{"formula": "CeMn26Co27", "sg": "Pm-3m", "xc": "r2SCAN", "calculated energy gap [eV]": 0.00}
{"formula": "Ta6NiRh", "sg": "No. 200", "case": "(3 1 2) facet, spin polarization neglected", "xc": "r2SCAN", "specific surface energy [J m-2]": 2.90}
{"formula": "Th11O12Te10", "sg": "No. 139", "xc": "r²SCAN+rVV10", "mass per unit volume [g/cm³]": 9.57, "energy above the convex hull of competing phases [meV atom⁻¹]": 6, "atomisation energy per atom [eV atom⁻¹]": 6.96}
{"formula": "Ti2MoSi2", "sg": "No. 127", "xc": "r2SCAN", "atomic volume [A^3/atom]": 14.7}
{"formula": "NiPtGe2", "sg": "No. 31", "case": "(1 2 0) facet, spin polarization neglected", "xc": "r2SCAN", "specific surface energy [J m-2]": 1.18}
{"formula": "ordered LiTa0.75Nb0.25O3", "sg": "No. 146", "xc": "r2SCAN", "mass per unit volume [g/cm³]": 6.75, "energy above the convex hull of competing phases [meV atom⁻¹]": 1, "atomisation energy per atom [eV atom⁻¹]": 6.44}
{"formula": "Ti3C", "sg": "No. 187", "case": "spin polarization neglected", "xc": "r2SCAN", "E_form [eV atom⁻¹]": -0.51}
{"formula": "Fe3Ni4Zn", "sg": "No. 123", "xc": "r2SCAN", "surface energy weighted by Wulff facet area fractions [J m-2]": 2.18, "fractional area of the dominant set of symmetry-equivalent faces on the Wulff polyhedron [%]": 50, "flatness of the minimum-surface-energy crystal shape": 1, "Wulff shape elongation": 1.02, "sphericity of the equilibrium crystal shape": 0.95, "formation energy of a 5 nm nanoparticle [eV atom⁻¹]": 0.089}